DFT results

Calculations on MoReSe4 (Cm) (on the lattice of MoReTe4) with r2SCAN+D3(BJ) yield a density of electronic states g(E) within roughly 0.2 eV on either side of the Fermi level of 0.448 states/eV per atom.
With PBE+D3, we obtain for NaK₂Cl₃ (#164) (P3m1 order with 17% unlike pairs) (remark: doubtful: it includes the strain energy of another functional's geometry) a ΔH_f of -2.20 eV per atom.
With r²SCAN, we obtain for Hf2ZrNbO8 (P-4m2) (remark: doubtful: it includes the strain energy of another functional's geometry) a ΔH_f of -3.49 eV per atom.
With MEAM (force field), we obtain for 4H-SiC (+2.25% biaxial strain in the (0001) plane, other dimensions held) a min. optical phonon freq. at Γ (imag. as negative) of 102.3 cm^-1.
Calculations on AlAg₂Co (#156) (+0.75% uniaxial strain along [11-20]) with PBEsol (remark: doubtful) yield a largest single-site spin moment (m_max) of 1.123 μ_B.
With HSE06@PBE, we obtain for GeSi₅N₈ (#6) a calculated direct gap E_g,dir of 5.622 eV.
Calculations on AlInO₃ (#167) with PBE (remark: doubtful) yield a harmonic mean of the directional hole effective masses of 1.894 m_0.
With PBE, we obtain for Co3CdN (Pm-3m) a magnetization M of 0.70 μB per atom.